{"compound": "WCa3N3", "space_group": "#63", "method": "r²SCAN", "enthalpy of formation [eV atom⁻¹]": -1.08}
{"compound": "Ba3InZr2O9", "space_group": "P-3m1", "method": "r²SCAN", "remark": "metallic, and in good metals electrons carry most of the heat", "K/μ": 1.86, "P-wave velocity VP [km/s]": 6.20, "speed of sound (transverse waves) [km/s]": 3.47, "average sound speed v_avg [km/s]": 3.87, "Debye temperature TD [K]": 466, "glass limit of κ_lat [W/(m K)]": 1.2}